Simulation summary

LAK on r2SCAN geometries predicts that an O atom (neighbours Ga at 1.85 Å (which has 4 O), Ga at 1.87 Å (4 O), In at 2.25 Å (3 O); 2.93 Å from the defect) at an O vacancy holding one H (charge 0; as H on metal; the missing O was bonded to 2 In and 1 Zn; nearest metals In at 1.8 Å, In at 2.0 Å, In at 2.6 Å, Ga at 3.2 Å and Ga at 3.3 Å) in a-InGaZnO4 obtained at a quenching rate of 270 K ps⁻¹ (remark: a learned potential made the glass; this form is never the stable one in HSE06) has a s-projected atomic spin population (PAW sphere) of 0.008 electrons and a np↑ − np↓ within the atomic PAW sphere of 0.060 electrons.